{"formula": "reaction Ru(chd)* → Ru(cyclo[CH2CHCHCHCHCH])* + H* on Al-terminated RuAl(100)", "case": "chd: 1,3-cyclohexadiene", "xc": "rev-vdW-DF2", "remark": "this method puts whole depositions too far uphill", "reaction energy relative to isolated adsorbed species, without coadsorbate interactions [eV]": 0.25}